DFT results

| Formula | System | Functional | Remark | Surface reaction energy ΔE, each adsorbate in its own cell [eV] |
|---|---|---|---|---|
| the reaction MoO(acac)* → Mo(acac)* + O* on Mo(111) | acac: acetylacetonate | r2SCAN+rVV10//rev-vdW-DF2 | this method puts whole depositions too far uphill | 0.31 |
| reaction CH₄* → CH₃* + H* on Ru(0001) precovered with 6.9 CH₃ per nm² | 1.02 nm² cell | r2SCAN+rVV10//rev-vdW-DF2 | not checked against measurements | 0.12 |